Calculated properties

La$_4$AgAu$_3$ (Pmm2) by r2SCAN -> width of hyperbolic range 0.00 eV, mean interband ε2 from 800 to 2500 nm 38
TaNi$_5$Zn$_4$ (P4/mmm) by r2SCAN -> width of hyperbolic range 0.00 eV, mean interband ε2 from 800 to 2500 nm 38